DFT results

At the DFT (PBEsol) level, a neutral interstitial B atom (B_i) in GaSc2YN (P4/mmm) (30-site supercell, all Δμ = 0 relative to the elemental phases) shows an E_form of 0.4 eV.